Within r²SCAN+rVV10, Rb2LaDyS4 in P2/m is found to have an E_f of -2.17 eV atom⁻¹.